First-principles data

| compound | space group | case | experimental value | functional | remark | result |
|---|---|---|---|---|---|---|
| sodium hexachlorozirconate | R-3 | - | Na2ZrCl6 (P-3m1): density = 2.43 g/cm³ (298 K) | r2SCAN+D3(BJ) | - | lattice constant a 6.799 Å; lattice constant c 17.26 Å; density 2.523 g/cm³; mean distance to the nearest neighbour 2.545 Å; mean spacing of the layers 5.753 Å |
| Pt3 Ti5 | P63/mcm | neutral antisite Pt on the Ti sublattice (15-fold site), periodic cell with 32 atoms | - | r2SCAN meta-GGA | - | density of states within about 0.4 eV of the Fermi level 0.964 states/eV per atom |
| Ag1 Cs3 K2 Sb2 | R-3m | - | - | HSE06 hybrid DFT | - | calculated smallest direct gap 1.943 eV |
| Ba2 Hf1 O8 Zr2 | C2/m | - | - | HSE06 hybrid DFT | doubtful: it includes the strain energy of another functional's geometry | energy of mixing from Ba2Hf3O8 and Ba2Zr3O8 in the C2/m structure -3.356 meV/atom |
| Ba2OsH6 | Fm-3m | (111) surface, 4.6 Å film | - | DFT (PBEsol) | - | calculated smallest direct gap 1.683 eV |
| Bi1 Sc5 Si2 | Fmmm | neutral Bi vacancy, 32-atom cell, chemical potentials of the pure elements | - | HSE06 hybrid DFT | doubtful: it includes the strain energy of another functional's geometry | defect formation energy 3.91 eV |
| Nb2VMo | F-43m | - | - | HSE06 hybrid DFT | doubtful: it includes the strain energy of another functional's geometry | energy of formation 0.00 eV per atom |
| Mo1 S2 Te2 W1 | Pm | freestanding sheet, 3-layer slab | - | optB86b-vdW | doubtful | ionization potential 5.08 eV |
| titanium dichloride | Fmm2 | Zr atom occupying a Ti lattice site, substituted fraction x = 1/12 | - | DD-RSH-CAM | - | calculated widest gap near the Fermi level 1.224 eV; calculated gap between filled and empty levels 1.224 eV |
| Br4 Cl2 Re1 Tl2 | C2/m | - | - | HSEsol | not the ground state | net moment 0.33 μB per atom |
| Ir2Ni3Cu3Al8 | P4mm | neutral Cu vacancy (next to 8 Al, 5 Cu and 1 Ni), 32-atom cell, from the pure elements | - | SCAN+rVV10 | doubtful: it includes the strain energy of another functional's geometry | defect formation energy 1.06 eV |
| Mo1 Rh2 Zn1 | P4/mmm | - | - | HSEsol | - | density of states within about 0.2 eV of the Fermi level 0.425 states/eV per atom; mean Fermi velocity 7.689 10⁵ m/s |
| Al2 Fe1 Mn1 | Fm-3m | neutral Al vacancy, 32-atom cell, chemical potentials of the pure elements | - | DFT (PBEsol) | - | defect formation energy 2.43 eV |
| WMoSSe3 | - | In substituting for W in a sheet, 1 in 6 | - | DFT (PBEsol) | doubtful | net spin moment of the cell 0.999 μB |
| cerium monoxide | Fm-3m | - | - | r2SCAN+D3(BJ)+SOC | - | density of states within about 0.4 eV of the Fermi level 1.833 states/eV per atom |
| Ta2SnO6 | C2/c | V substituting for Ta, 12.5% V | - | HSE06 hybrid DFT | - | lattice constant a 17.16 Å; lattice constant b 4.840 Å; lattice constant c 5.555 Å; mean distance from the doped site to its 6 nearest neighbours 1.933 Å; change in volume per atom -1.390 % |